Calculated properties

According to harmonic transition-state theory on r²SCAN+rVV10//rev-vdW-DF2, NbI<sub>5</sub>* → NbI<sub>4</sub>* + I* on the Si-terminated NbSi<sub>2</sub>(10-12) surface with 6.5 CH<sub>3</sub>/nm² preadsorbed (supercell area of 1.53 nm²) (remark: the same calculation in rev-vdW-DF2 missed its lab check on clean surfaces' barriers; the surface itself rearranges; includes a transfer of charge that depends on the cell, and is probably overstated; the barrier may be far too high, as the path may not begin at the reactant's lowest pose; the layer rearranges into a higher form than its reference, and a lower one may exist; may include a further rebuilding of the surface; may be too fast, as any rise to the separated fragments isn't counted) has a log₁₀ of the forward rate constant k<sub>f</sub> (s⁻¹) at 200 °C of -13.9, a log₁₀ of the forward rate constant k<sub>f</sub> (s⁻¹) at 300 °C of -9.5 and a log₁₀ of the forward rate constant k<sub>f</sub> (s⁻¹) at 400 °C of -6.5.
According to harmonic transition-state theory on rev-vdW-DF2, bond scission in cyclo[CH(SiCl)CHCHCHCH]* giving (Cp)* and SiCl* on the Si-terminated (210) facet of HfSi (cell edges b < c < a) (remark: this method missed its lab check on barriers; the saddle has no imaginary mode on a rigid slab) has a log₁₀ of the forward rate constant k<sub>f</sub> (s⁻¹) at 200 °C of 6.1, a log₁₀ of the forward rate constant k<sub>f</sub> (s⁻¹) at 300 °C of 7.2, a log₁₀ of the forward rate constant k<sub>f</sub> (s⁻¹) at 400 °C of 7.9 and a log10 of the site-normalized backward rate constant in s⁻¹ at unit coverages, 300 °C of 4.9.
According to harmonic transition-state theory on optB88-vdW//rev-vdW-DF2, the reaction WF<sub>6</sub>* + Al* → WF<sub>5</sub>* + AlF* on the W(110) surface (remark: the same calculation in rev-vdW-DF2 missed its lab check on barriers; an adsorbed state has a lower form, perhaps behind a barrier; the saddle is only one stage's, and another may be higher; DFT didn't follow the whole path) has a log10(k<sub>f</sub>/s⁻¹) at 200 °C, per site at unit coverages of 10.1, a log10(k<sub>f</sub>/s⁻¹) at 300 °C, per site at unit coverages of 10.5 and a log10(k<sub>f</sub>/s⁻¹) at 400 °C, per site at unit coverages of 10.8.
According to harmonic transition-state theory on optB88-vdW//rev-vdW-DF2, the reaction RhCl3* → RhCl2* + Cl* on Al/Rh-terminated RhAl(110) precovered with 5.9 Cl per nm² (1.01 nm² cell) (remark: the same calculation in rev-vdW-DF2 missed its lab check on clean surfaces' barriers; an adsorbed state may be short-lived; the saddle has no imaginary mode on a rigid slab; may be too fast, as any rise to the separated fragments isn't counted) has a log₁₀ of the forward rate constant k<sub>f</sub> (s⁻¹) at 200 °C of 12.0, a log₁₀ of the forward rate constant k<sub>f</sub> (s⁻¹) at 300 °C of 12.1 and a log₁₀ of the forward rate constant k<sub>f</sub> (s⁻¹) at 400 °C of 12.2.
At the harmonic transition-state theory on rev-vdW-DF2 level, the reaction AlH<sub>3</sub>Cl* + ZrCl<sub>3</sub>* → ZrHCl<sub>3</sub>* + AlH<sub>2</sub>Cl* on Al-terminated D023-ZrAl<sub>3</sub>(110) (remark: this method missed its lab check on barriers) shows a log10(k<sub>f</sub>/s⁻¹) at 200 °C, per site at unit coverages of 12.2, a log10(k<sub>f</sub>/s⁻¹) at 300 °C, per site at unit coverages of 12.4, a log10(k<sub>f</sub>/s⁻¹) at 400 °C, per site at unit coverages of 12.6 and a log10 of the site-normalized backward rate constant in s⁻¹ at unit coverages, 300 °C of 5.4.
At the harmonic transition-state theory on r²SCAN+rVV10//rev-vdW-DF2 level, the CH<sub>3</sub>C(CH)NC(CH<sub>2</sub>)NC(CH<sub>2</sub>)CH<sub>3</sub>* → CH<sub>3</sub>C(CH)NC(CH<sub>2</sub>)NC(CH<sub>2</sub>)CH<sub>2</sub>* + H* step on a η2-CuAl(001) slab with Al/Cu termination, Miller indices referred to axes b < c < a (remark: the same calculation in rev-vdW-DF2 missed its lab check on barriers) shows a log₁₀ of the forward rate constant k<sub>f</sub> (s⁻¹) at 200 °C of 2.5, a log₁₀ of the forward rate constant k<sub>f</sub> (s⁻¹) at 300 °C of 4.2, a log₁₀ of the forward rate constant k<sub>f</sub> (s⁻¹) at 400 °C of 5.4 and a log10 of the site-normalized backward rate constant in s⁻¹ at unit coverages, 300 °C of 8.9.
According to harmonic transition-state theory on rev-vdW-DF2, SiH<sub>3</sub>Cl* → SiH<sub>3</sub>* + Cl* on the Si-terminated TaSi<sub>2</sub>(10-12) surface with 3.9 N(CH<sub>3</sub>)<sub>2</sub>/nm² preadsorbed (supercell area of 1.53 nm²) (remark: this method missed its lab check on clean surfaces' barriers; a pose with a barely broken bond is lower; an adsorbed state may be short-lived; the layer rearranges into a higher form than its reference, and a lower one may exist) has a log₁₀ of the forward rate constant k<sub>f</sub> (s⁻¹) at 200 °C of 0.9, a log₁₀ of the forward rate constant k<sub>f</sub> (s⁻¹) at 300 °C of 2.6 and a log₁₀ of the forward rate constant k<sub>f</sub> (s⁻¹) at 400 °C of 3.7.
At the harmonic transition-state theory on RPBE//rev-vdW-DF2 level, the reaction Al(CH3CH(CH2)CH3)3* → Al(CH3CH(CH2)CH3)2* + CH3CH(CH2)CH3* on Al/Sc-terminated Al3Sc(111) precovered with 6.9 Br per nm² (2.03 nm² cell) (remark: may be too fast, as any rise to the separated fragments isn't counted; the reactant is unbound in this method, so this means little) shows a log₁₀ of the forward rate constant k<sub>f</sub> (s⁻¹) at 200 °C of -6.5, a log₁₀ of the forward rate constant k<sub>f</sub> (s⁻¹) at 300 °C of -3.4 and a log₁₀ of the forward rate constant k<sub>f</sub> (s⁻¹) at 400 °C of -1.2.
At the harmonic transition-state theory on RPBE//rev-vdW-DF2 level, the reaction Al(C2H5)(acac)* → Al(acac)* + C2H5* on Al/Ru-terminated RuAl(110) (acac: acetylacetonate) shows a log₁₀ of the forward rate constant k<sub>f</sub> (s⁻¹) at 200 °C of 13.0, a log₁₀ of the forward rate constant k<sub>f</sub> (s⁻¹) at 300 °C of 13.1, a log₁₀ of the forward rate constant k<sub>f</sub> (s⁻¹) at 400 °C of 13.1 and a log10 of the site-normalized backward rate constant in s⁻¹ at unit coverages, 300 °C of 6.7.
At the harmonic transition-state theory on rev-vdW-DF2 level, the reaction CH2N* → CH2* + N* on Pt(111) (remark: this method missed its lab check on barriers) shows a log₁₀ of the forward rate constant k<sub>f</sub> (s⁻¹) at 200 °C of -5.2, a log₁₀ of the forward rate constant k<sub>f</sub> (s⁻¹) at 300 °C of -1.9, a log₁₀ of the forward rate constant k<sub>f</sub> (s⁻¹) at 400 °C of 0.4 and a log10 of the site-normalized backward rate constant in s⁻¹ at unit coverages, 300 °C of 0.0.
At the harmonic transition-state theory on r²SCAN+rVV10//rev-vdW-DF2 level, the reaction Al(hfac)I2* → Al(hfac)I* + I* on Al/Cu-terminated θ-CuAl2(101) (hfac: hexafluoroacetylacetonate) (remark: the same calculation in rev-vdW-DF2 missed its lab check on barriers) shows a log₁₀ of the forward rate constant k<sub>f</sub> (s⁻¹) at 200 °C of 11.1, a log₁₀ of the forward rate constant k<sub>f</sub> (s⁻¹) at 300 °C of 11.3, a log₁₀ of the forward rate constant k<sub>f</sub> (s⁻¹) at 400 °C of 11.5, a log10 of the site-normalized backward rate constant in s⁻¹ at unit coverages, 300 °C of 4.2 and a common logarithm of the reaction probability per molecule striking the surface from the gas at 300 °C of 0.0.
At the harmonic transition-state theory on r²SCAN+rVV10//rev-vdW-DF2 level, the reaction CH<sub>2</sub>CHCH* + O* → CHCHCH* + OH* on the Rh(100) surface (remark: the same calculation in rev-vdW-DF2 missed its lab check on barriers; a lower path, on which other bonds change too, may exist) shows a log10(k<sub>f</sub>/s⁻¹) at 200 °C, per site at unit coverages of -0.7, a log10(k<sub>f</sub>/s⁻¹) at 300 °C, per site at unit coverages of 1.7, a log10(k<sub>f</sub>/s⁻¹) at 400 °C, per site at unit coverages of 3.4 and a log10 of the site-normalized backward rate constant in s⁻¹ at unit coverages, 300 °C of -0.1.